Computed values

Crystal	Symmetry	System	Theory	Remark	Result
AlIn2P2As	P3m1	-	PET-OMat-S (machine-learned potential)	-	bulk modulus K 60 GPa
ordered ZnS0.5Se0.5	R3m	-	PBEsol	-	elastic stiffness c33 129.6 GPa; elastic stiffness c44 27.24 GPa
AgMo	Cmmm	(100) plane strained biaxially by -1%	PBE	without LO-TO splitting	maximum zone-center phonon frequency (no LO-TO splitting) 200 cm⁻¹
Th2AsN2	I4/mmm	at a pressure of 2 GPa	r²SCAN	-	atomic volume 20.5 Å3/atom
Ba3SO6	-	two-dimensional (2D) nanosheet	PBEsol	doubtful	directionally averaged hole effective mass (harmonic mean) 1.878 m_0
HgPbSSe	Pmm2	at a pressure of 6 GPa	PBEsol	-	cell parameter a 4.028 angstrom; lattice parameter b 5.550 angstrom; unit-cell parameter c 4.029 angstrom; density 9.566 g/cm^3; nearest-neighbor distance averaged over all atoms 2.775 angstrom; shortest Pb–neighbor distance in the first coordination shell 2.775 angstrom
MgZn3O4	R3m	-2% uniaxial strain along [1-100]	rigid-ion Morse (force field)	-	atomic volume 11.7 Å3/atom
CoRuMoTi3	P4mm	(001) plane strained biaxially by -1%	MACE-MPA-0 (machine-learned potential)	-	E(ε) − E(0) 3.152 meV atom⁻¹; average in-plane stress (σ_xx + σ_yy)/2 (tensile > 0) -3.487 GPa